Crystal; Space group; Theory; Remark; Energy of mixing ΔE_mix (reference states: AlBNAs and AlBNP, both in space group P-6m2) [meV per atom]
Al2B2N2AsP; Pmm2; HSE06; doubtful: it includes the strain energy of another functional's geometry; -4.177